Calculated properties

β-Si3N4(0001) functionalized with 6.0 NH2 and 6.0 NH per square nanometer, reaction N-H* + N-Mg(C5H5)* → (N)2Mg* + CpH (later ligand exchange; following N-H* + MgCp2 → N-Mg(C5H5)* + CpH; the grafted Mg is bonded to one N and two NH2 of the surface), periodic cell with a 1.50 nm² cross section by r²SCAN+rVV10 → Hirshfeld atomic charge q of the H reaction center at the transition state 0.05 e, Hirshfeld atomic charge q of the Mg reaction center at the transition state 0.47 e, energy of the slab's highest occupied state with respect to vacuum after reaction and desorption of any gaseous byproduct -3.92 eV, vacuum-aligned lowest empty level of the slab after reaction and purge of any gaseous product -0.80 eV, post-step minus pre-step surface dipole moment per cell (outward positive, any released gas excluded) 0.89 e Å